Calculated properties

orthorhombic TaCrMn in Imma, orthorhombic was studied in PET-OMat-S (machine-learned potential), where its mean atomic volume equals 14 Å³ per atom.
BaLa2O2 in I4/mmm was studied in hybrid DFT (HSE06), where its mean atomic volume equals 35 Å³ per atom.
rhombohedral Cd3ZnSeTe3 in R3m, rhombohedral (-2.25% biaxial strain parallel to (10-10)) was studied in optB88-vdW, where its mean atomic volume equals 33 Å³ per atom.
trigonal Sn2Cd4SeTe5 in P3m1, trigonal was studied in rev-vdW-DF2, where its mean atomic volume equals 29 Å³ per atom.
Within EAM (force field), tetragonal WCuAl4 in P4/mmm, tetragonal (remark: doubtful: it relaxed to a cell whose proportions differ from the given one's by over 8%) is found to have a mean atomic volume of 19 Å³ per atom.
Within DFT (PBEsol), monoclinic Cs2Au2TeSe5 in C2, monoclinic is found to have a mean atomic volume of 31 Å³ per atom.
Within vdW-DF2, triclinic ordered Al0.75Ga0.25O in P1, triclinic is found to have a mean atomic volume of 16 Å³ per atom.
Within r²SCAN+rVV10, trigonal TiZrTaSe6 in P3m1, trigonal (-0.75% biaxial strain parallel to (0001)) is found to have a mean atomic volume of 23 Å³ per atom.